Q: What does DD-RSH-CAM give for Zn on Si's site in β-Si3N4 (space group P63/m) (remark: further charges may be stable)?
A: The ε(0/-) − E$_v$ is 1.48 eV, the E$_c$ − ε(0/-) is 5.43 eV, the ε(-/2-) − E$_v$ is 2.35 eV and the E$_c$ − ε(-/2-) is 4.57 eV.

Task: estimate the HSE06 result for an O$_\text{Sb}$ center in ordered In$_{0.25}$Al$_{0.75}$Sb (space group P$\bar{4}$3m).
Answer: ε(+/-) − E$_v$ 0.55 eV and E$_c$ − ε(+/-) 0.96 eV

Task: estimate the r²SCAN with HSE06 band edges result for a C$_\text{P}$ center in marcasite-type RuP$_2$ (remark: further charges may be stable).
Answer: ε(+/-) − E$_v$ 0.71 eV and E$_c$ − ε(+/-) 0.35 eV

Q: What does r²SCAN+rVV10 with HSE06 band edges give for a Tl$_\text{Pb}$ center in beta-PbO (space group Pbcm)?
A: The ε(0/-) − E$_v$ is 0.94 eV and the E$_c$ − ε(0/-) is 2.02 eV.

Task: estimate the HSE06 result for an In$_\text{Ba}$ center in Ba3 Br1 In1 Se4 (space group I4/mcm) (Wyckoff position 8h (0.15, 0.65, 0)).
Answer: ε(+/-) − E$_v$ 1.05 eV and E$_c$ − ε(+/-) 2.10 eV

Q: What does DD-RSH-CAM give for a La$_\text{Hg}$ center in ordered Mg$_{0.25}$Hg$_{0.75}$S (space group P$\bar{4}$3m)?
A: The ε(+/0) − E$_v$ is 1.71 eV and the E$_c$ − ε(+/0) is 0.00 eV.

Task: estimate the HSE06 result for Li on Cd's site in MgCd3Te4 (space group I-42m) (site 2b at 0 0 0.5) (remark: further charges may be stable).
Answer: ε(+/-) − E$_v$ 0.15 eV and E$_c$ − ε(+/-) 1.86 eV

Task: estimate the r²SCAN with HSE06 band edges result for a Mn$_\text{Ga}$ center in Ga2 O4 Sr1 (space group P2$_1$/c) (4e Wyckoff site, (x, y, z) = (0.22, 0.56, 0.37)) (remark: further charges may be stable).
Answer: ε(2+/+) − E$_v$ 1.63 eV, E$_c$ − ε(2+/+) 3.30 eV, ε(+/0) − E$_v$ 2.55 eV, E$_c$ − ε(+/0) 2.38 eV, ε(0/-) − E$_v$ 3.70 eV and E$_c$ − ε(0/-) 1.24 eV